Simulation summary

When a surface Zn atom (bonded to O and 2 F, and to O of the adsorbate; 0.9 Å below the adsorbate-free surface's top heavy atom) beside intact adsorbed EtOH on fluorinated wurtzite ZnO(10-10) (F coverage 11.9 nm⁻²) (coverage 0.75 per nm²) is calculated with r2SCAN+rVV10 (remark: the surface is metastable, as it has a lower form), the Zn–O bond length is 1.91 angstrom, the smallest bonded Zn–F distance is 2.00 angstrom, the distance from Zn to its farthest bonded F neighbor is 2.07 angstrom and the Zn–O bond length to the adsorbate is 2.01 angstrom.